Calculated properties

According to r2SCAN+rVV10//rev-vdW-DF2, the reaction Hf(HN(CH3)2)(N(CH3)2)2Cp(NH)* → Hf(N(CH3)2)2Cp(NH)* + HN(CH3)2* on Hf/N-terminated HfN(100) (remark: the same calculation in rev-vdW-DF2 missed its lab check; the barrier may be far too high, as the path may not begin at the reactant's lowest pose; no saddle, as the path falls straight to the products) has a proposed-path barrier height above the adsorbed initial state of 0.81 eV.
At the DFT-r2SCAN level, Be interstitial in hydrogenated amorphous silicon nitride (a-SiN:H, 20 at.% H) (charge 0, mean over cells) (remark: the glass is a bond-switching model; the guest binds to a flaw of the glass in some cells) shows a Bader atomic charge of Be at the migration starting point of 1.72 e, a total spin moment at the initial state (IS) of the hop of 0.0 Bohr magnetons, a minimum Be–neighbour separation at the beginning of the migration path of 1.57 Å and a lattice strain energy of the amorphous network before the migration jump of 4.66 eV.
According to DFT-HSE06, nitrogen incorporated on the oxygen sublattice paired with nitrogen incorporated on the oxygen sublattice in rutile germania [P4₂/mnm, No. 136] (in its lowest form at each charge) (remark: the supercell may bias an open shell's anisotropy; not checked against measurements) has a ΔE_f (q = 0) at a hydrostatic volume change ΔV/V_0 = -1.5% of 100 meV, a ΔE_f (q = 0) at a hydrostatic volume change ΔV/V_0 = +1.5% of -95 meV, a formation energy at -2% (001) biaxial strain relative to the unstrained crystal, q = 0 of 168 meV, a formation energy at +2% (001) biaxial strain relative to the unstrained crystal, q = 0 of -110 meV, a strain-induced shift in formation energy for the lowest-energy defect orientation, uniaxial stress along [100], -1% strain, q = 0 of 15 meV and a strain-induced shift in formation energy for the lowest-energy defect orientation, uniaxial stress along [100], +1% strain, q = 0 of -22 meV.
According to HSE06 on r2SCAN geometries, a Ga atom (bonded to 4 O at 1.81 to 1.96 Å) in amorphous ternary oxide containing gallium and zinc in a mole ratio of 5 to 1 (defect-free, quenched sample 5) (remark: such values missed their lab check; a learned potential made the glass) has a ⁷¹Ga NMR quadrupolar coupling parameter C_Q of -19.8 MHz.
According to r2SCAN+rVV10, a bilayer of GaSe-type GaInSe2 (Se-In-Ga-Se from the bottom) on GaSe-type GaInSe2 (Se-Ga-In-Se from the bottom) sliding from AbbA BaaB to AbbA CbbC stacking (sites lettered from the bottom, anions in capitals) (remark: not checked against measurements) has an in-plane lattice constant held at the single-layer value of 3.873 Å, a magnitude of the electrostatic potential step across a lone GaSe-type GaInSe2 layer on this lattice of 0.255 V and an interlayer binding energy (in AbbA BaaB stacking) of 15.00 meV/Å².
According to r2SCAN+rVV10, the removal of one surface atom as Zr(g) on initially bare ZrN(100) after replacing 1.2 N per nm² with O (0.84 nm² cell) (remark: not checked against measurements; an upper bound) has a removal energy at the easiest site found, with any ligands taken from the surface of 8.20 eV.
According to r2SCAN-D4/SMD//B3LYP-D4, the breaking of the Si-N bond of the SiN_x model cluster SiF₃-N(SiH₃)₂ by the H₃PO₄/H₃O⁺ pair in water (3 further explicit waters, etchant at 1 mol/L, its parts already together, associative path) (remark: this method missed its lab check) has a Gibbs energy change ΔG for forming the prereaction complex from the separated reactants at 25 °C of 37.4 kJ/mol, a Gibbs energy of activation Δ‡G for TS1 measured from the isolated reactants (formation of the Si-O bond, 25 °C) of 43.0 kJ/mol, a free-energy difference at 25 °C (first intermediate, an adduct, minus separated reactants) of 31.0 kJ/mol, a ΔG‡(TS2, H transfer) measured from the separated reactants at 25 °C of 38.3 kJ/mol, a relative Gibbs energy of the adduct INT2 (25 °C, separated reactants as zero) of 21.6 kJ/mol and a G(TS3, Si-N breaking) − ΣG(isolated reactants) at 25 °C of 34.2 kJ/mol.
According to r2SCAN ΔSCF on r2SCAN+rVV10 geometries, an O atom (in C9H21O3Ti; bonded to C and Ti; accepting an H bond from O; one of 3 alike) of the adsorbed product of the step O-H* + Ti(OiPr)4 → O-Ti(OiPr)3* + iPrOH on wurtzite ZnO(101̄0) hydroxylated to 3.0 terminal and 3.0 bridging OH plus 3.0 adsorbed H₂O per nm² (coverage 0.75 per nm²) (remark: not checked against measurements; the product may have lower forms) has a core-electron binding-energy shift of O 1s relative to O bonded to C and Ti in Ti(OiPr)4 vapour of -0.52 eV, an initial-state part of the O 1s shift (relative to O bonded to C and Ti in gaseous Ti(OiPr)4) of 0.20 eV and a final-state (screening) part of the O 1s shift (relative to O bonded to C and Ti in gaseous Ti(OiPr)4) of -0.72 eV.
At the r2SCAN+rVV10 level, the etch step (*Ge)SiHCl2 + H(g) → *Ge• + SiH2Cl2(g) (H• breaking the last Si-Ge back bond, from the Si side) on Ge(111) with one H on each top Ge atom (1.25 nm² cell) (remark: its electronic state is in doubt; the saddle covers only a later part of the step) shows a Si-H separation at the saddle point (bond formed in the reaction) of 1.48 Å, a silicon-germanium distance in the transition-state geometry, for the bond that breaks of 2.59 Å and a lower bound on the imaginary frequency of the first-order saddle point of 84 cm-1.
At the DFT-HSE06 level, chlorine incorporated on the selenium sublattice paired with an interstitial hydrogen atom in 2H-tungsten diselenide (2H polytype, at the measured lattice, charge 0, Cs symmetry, local vibrational mode: the 3rd highest of 3, a bend or wag of H across its bonds to W and Cl) shows a mode frequency (harmonic) of 684 cm-1.
At the B2GP-PLYP-D3(BJ)//ωB97X-D3(BJ) level, the gas-phase dissociative electron attachment e⁻ + V(NtBu)F3 → V(NtBu)F2⁻ + F (remark: not checked against measurements) shows a thermodynamic threshold (T = 0 K) of 4.14 eV.
According to transition-state theory on RPBE//r2SCAN+rVV10, the reaction GeH3SiH3(g) → GeH3* + SiH3* (dissociative adsorption; GeH3 goes to the Si adatom and SiH3 to the Si rest atom) at an adatom and the nearest rest atom (bare Si and bare Si) on clean silicon (111) surface with a 2×2 array of adatoms (1.54 nm² cell) (remark: r2SCAN+rVV10 missed its lab check on barriers) has a log10 r (r in s⁻¹ per free site), from the gas phase at 1 Torr and 400 °C of -3.8, a log10 r (r in s⁻¹ per free site), from the gas phase at 1 Torr and 600 °C of -2.5, a log10 r (r in s⁻¹ per free site), from the gas phase at 1 Torr and 800 °C of -1.7 and a log10 r (r in s⁻¹ per free site), from the gas phase at 1 Torr and 1000 °C of -1.0.